Calculated properties

NH2-terminated α-cristobalite SiO2(101) (4.9 NH2/nm²), butanethiol adsorbed, surface cell area 1.63 nm², p = 10 Pa by transition-state theory on rev-vdW-DF2//r2SCAN+rVV10 (remark: not checked against measurements; the slab has a lower form; the surface is metastable, as it has a lower form) => common logarithm of the fraction of sites occupied by the intact molecule at equilibrium at 250 °C, disregarding reactions -8.1
InGaZnO4 in the amorphous phase, In atom (with a share of the trapped electrons; neighbours O at 2.18, 2.22, 2.25, 2.25 and 2.34 Å; nearest metal In at 3.04 Å; 5.46 Å from the defect) at interstitial H (charge -1; as a hydroxyl; nearest metals Zn at 2.6 Å, Zn at 2.7 Å, In at 2.7 Å, In at 2.9 Å and Zn at 3.4 Å) by HSE06 ΔSCF on r2SCAN geometries (remark: not checked against measurements; a learned potential made the glass; it may ionize in a larger cell; metals trap two of the electrons, and in HSE06 such forms are almost never as stable as charge +1; without the cell's charged background, about 0.2 eV higher per unit of positive charge) => ΔBE(In 3d) relative to the In mean in the defect-free film -0.55 eV
monoclinic HfO2 (P21/c), Br on O's site, in its lowest form at each charge by r²SCAN (remark: not checked against measurements) => relaxation volume in charge state +3 with the Fermi level at the valence band maximum 11.5 Å³, Ω_rel for q = +3 with EF at the conduction-band minimum 14.1 Å³, sensitivity of the defect formation energy to biaxial tensile strain in the (001) plane, charge state +3, electron chemical potential at the VBM -217 meV/%, dE_f/dε (uniaxial stress ∥ [100], tensile ε > 0, q = +3, EF = E_VBM) -22 meV/%